{"formula": "monoclinic CoV2Se4 (010) surface", "sg": "C2/m", "case": "8.3 Å slab", "xc": "DFT-PBEsol", "work function [eV]": 4.89}
{"formula": "monoclinic ordered GaP0.25As0.75 (010) surface", "sg": "Cm", "case": "6.0 Å slab", "xc": "DFT-PBEsol", "EA [eV]": 4.91}
{"formula": "InGaSe2", "sg": "R3m", "case": "sheet, 4 layers", "xc": "optB88-vdW", "hole effective mass m_h* harmonically averaged over directions [m_e]": 1.298}
{"formula": "cotunnite-type CaH2 (010) surface", "case": "5.4 Å slab", "xc": "HSE06@PBE", "calculated energy band gap [eV]": 4.28}
{"formula": "WNbTe4", "case": "neutral Te vacancy (next to 1 Nb and 2 W) in a sheet, 36-atom cell", "xc": "DFT-r2SCAN", "vertical height h between the lowest and highest atoms [angstrom]": 4.140, "mean radial displacement of the defect's first coordination shell (positive outward) [angstrom]": -0.304, "maximum host-atom displacement [angstrom]": 0.491}
{"formula": "rhombohedral TiVC2", "sg": "R-3m", "case": "point defect C(i) (q = 0), 28-atom simulation cell", "xc": "DFT-r2SCAN", "DOS within ~0.4 eV of E_F [states/eV per atom]": 0.342}
{"formula": "cubic RuSi2", "sg": "Fm-3m", "xc": "optB88-vdW", "average volume per atom [Å^3/atom]": 15.8}
{"formula": "hexagonal TiTaSi2", "sg": "P-6m2", "xc": "DFT-PBE", "DOS within ~0.2 eV of E_F [states/eV per atom]": 0.411, "Fermi-surface average of v_F [10⁵ m/s]": 6.697}